First-principles data

Compound; Functional; Remark; Hirshfeld charge of the tungsten atom in the product [e]
gas-phase oxidative addition WCp2 + HF → WHCp2F; ωB97X-D3(BJ); -; 0.32
gas-phase H₂S activation by W(CO)₅ through oxidative addition to yield WH(SH)(CO)₅; ωB97X-D3(BJ); the path may end in a higher isomer of the product; 0.06